First-principles data

Compound & Space group & Case & Functional & Remark & Result \\
\hline
N4 Nb3 O4 Ta1 & Cm, no. 8 & - & r2SCAN & - & average distance d$_{avg}$ from Ta to the 6 nearest atoms 2.071 Å; average distance d$_{avg}$ from Nb to the 6 nearest atoms 2.058 Å \\
Au3 Ba2 Ge4 Mg1 & P$\bar{4}$m2, no. 115 & silicon incorporated on the germanium sublattice (site 1 of 3), site fraction 1/16 & r2SCAN & - & ΔE$_{sub}$ 0.16 eV \\
N4 Nb1 Ti3 & Pm$\bar{3}$m, no. 221 & zirconium incorporated on the titanium sublattice, site fraction 1/12 & HSE06 & - & density of states within about 0.4 eV of the Fermi energy 0.321 states/eV per atom \\
In3 Mn1 Zr1 & P2/m, no. 10 & - & PET-OMat-S (machine-learned potential) & not the ground state & mean atomic volume 21.2 Å3/atom \\
B1 Li1 Mn1 O3 & P$\bar{6}$, no. 174 & - & r2SCAN+rVV10 & not the ground state & calculated widest band gap in the vicinity of the Fermi level 2.273 eV; calculated HOMO-LUMO gap 2.273 eV \\
MgZn3Se2TeS & Cm & - & PBEsol & - & average distance d$_{avg}$ from Te to the 4 nearest atoms 2.611 Å; average distance d$_{avg}$ from S to the 4 nearest atoms 2.394 Å \\
Ba1 O3 Zr1 & R$\bar{3}$c, no. 167 & (11$\bar{2}$0)-oriented surface, film 5.9 angstroms in thickness & HSE06 & - & mean NN distance 2.112 Å; slab thickness between the outermost nuclei 4.810 Å; min. internuclear distance 1.911 Å \\
VCo2Ga & Fm-3m & - & BEEF-vdW & - & density of states within about 0.4 eV of the Fermi energy 0.625 states/eV per atom; spin polarization around the Fermi energy 55.67 %; max. atomic spin moment m$_{s}$ 0.919 μB \\
F6 Mn2 Sr1 & P$\bar{3}$1m, no. 162 & (10$\bar{1}$1)-oriented surface, film 10.5 angstroms in thickness & r2SCAN+rVV10 & - & net magnetization 1.11 μ_B/atom \\
C7 Nb2 W5 & P$\bar{6}$m2, no. 187 & nitrogen incorporated on the carbon sublattice (site 2 of 4), N doping level: 14.3% & r2SCAN & - & density of states within about 0.4 eV of the Fermi energy 0.261 states/eV per atom \\
Pd3 Pt12 Ru1 & P4/mmm, no. 123 & nickel incorporated on the platinum sublattice (site 4 of 5), site fraction 1/24 & SevenNet-l3i5 (machine-learned potential) & - & ΔE$_{sub}$ -0.01 eV \\
Nb6Mo5Ti & Immm & - & r2SCAN & - & enthalpy of formation -0.11 eV atom⁻¹ \\